Simulation summary

RbAu5 (P6/mmm), lattice parameters set to BaAu5 values
functional: DFT (LDA)
mean density of states in a window of roughly ±0.2 eV centred on E_F: 0.203 states/eV per atom

RhIrAl2 (P4/mmm), lattice parameters set to RhCoAl2 values
functional: DFT-PBEsol
mean density of states in a window of roughly ±0.2 eV centred on E_F: 0.240 states/eV per atom
average v_F: 4.738 10⁵ m/s

Fe5Pd (P-3m1)
functional: revTPSS
mean density of states in a window of roughly ±0.2 eV centred on E_F: 0.872 states/eV per atom
spin polarisation near the Fermi level: -62.53 %
maximum site-projected spin moment: 2.841 μ_B

SiC (P6_3/mmc), ε = +2% along [11-20], all other strain components zero
functional: DFT-PBEsol
mean density of states in a window of roughly ±0.2 eV centred on E_F: 0.111 states/eV per atom